DFT results

Formula; Space group; System; Theory; Remark; Result
Ir3Cu4Al3(100); P2/m; thickness t = 11.3 Å; vdW-DF-C09; -; density of electronic states g(E) within roughly 0.2 eV on either side of the Fermi level 0.454 states/eV per atom
AuAg2In; P-3m1; (10-10) surface, 13.1 Å film; DFT (PBEsol); doubtful; density of electronic states g(E) within roughly 0.2 eV on either side of the Fermi level 0.310 states/eV per atom
Hf2ZnN; -; thin (11-20)-oriented layer, ~10 Å thick, indexed on the ordered crystal's axes, outermost Zn replaced by Mg; r2SCAN meta-GGA; -; density of electronic states g(E) within roughly 0.2 eV on either side of the Fermi level 0.452 states/eV per atom
HfGaAl; P4/nmm; -; DFT-LDA; -; density of electronic states g(E) within roughly 0.2 eV on either side of the Fermi level 0.385 states/eV per atom
Pd2AsTe; P-6m2; -; DFT (PBEsol); -; density of electronic states g(E) within roughly 0.2 eV on either side of the Fermi level 0.533 states/eV per atom
Hf3Mn2Pd(110); P4/mmm; thickness t = 9.0 Å; AM05; -; "density of electronic states g(E) within roughly 0.2 eV on either side of the Fermi level 1.049 states/eV per atom; spin polarization near the Fermi level -15.45 %"
Sr2Ir; -; thin (110)-oriented layer, thickness ≈ 8 Å; HISS; -; density of electronic states g(E) within roughly 0.2 eV on either side of the Fermi level 0.631 states/eV per atom
HfPd5In4(110); P4/mmm; thickness t = 7.0 Å; r2SCAN meta-GGA; doubtful; density of electronic states g(E) within roughly 0.2 eV on either side of the Fermi level 0.525 states/eV per atom
Mg3Zn2In; P4/mmm; -; HISS; -; density of electronic states g(E) within roughly 0.2 eV on either side of the Fermi level 0.288 states/eV per atom
Ba2TaO4; I4/mmm; -; DFT (PBEsol); -; "density of electronic states g(E) within roughly 0.2 eV on either side of the Fermi level 0.296 states/eV per atom; G_Hill 58.19 GPa; VRH Young's modulus 151.7 GPa; c11 259.9 GPa; c12 63.83 GPa; c13 74.85 GPa"
HfNi2Te3(001); C2/m; thickness t = 14.2 Å; r2SCAN meta-GGA; -; density of electronic states g(E) within roughly 0.2 eV on either side of the Fermi level 0.848 states/eV per atom
TiZnGa(11-20); P-6m2; thickness t = 4.2 Å; HSE06 hybrid DFT; -; density of electronic states g(E) within roughly 0.2 eV on either side of the Fermi level 0.932 states/eV per atom
Hf2Te3; R-3; -; DFT (PBEsol); -; density of electronic states g(E) within roughly 0.2 eV on either side of the Fermi level 0.424 states/eV per atom
Mg2Rh; Cmcm; -; DFT (PBEsol); -; "density of electronic states g(E) within roughly 0.2 eV on either side of the Fermi level 0.282 states/eV per atom; G_Hill 43.85 GPa; VRH Young's modulus 113.1 GPa; Poisson's ratio ν_H in the Hill approximation 0.290; longitudinal sound velocity v_l (polycrystalline) 5.340 km/s; speed of sound (shear waves, polycrystal) 2.906 km/s"
Hf2In5; -; thin (100)-oriented layer, roughly 10 Å in thickness, outermost In sites occupied by Tl; HSE06 hybrid DFT; -; density of electronic states g(E) within roughly 0.2 eV on either side of the Fermi level 0.569 states/eV per atom
Sr2Ca2In2N; I41/amd; (110) surface, 3.6 Å film; r²SCAN+D3(BJ)-ATM; -; density of electronic states g(E) within roughly 0.2 eV on either side of the Fermi level 0.762 states/eV per atom